DFT results

Formula	Space group	System	Theory	Result
As1 Sb2 Te1	C2/m	shear strain of +4.5% between the [010] and [100] directions	HISS	computed band gap 0.00 eV
KGaSe2	I-42d	-	PET-OMAD-S (machine-learned potential)	formation enthalpy -0.90 eV/atom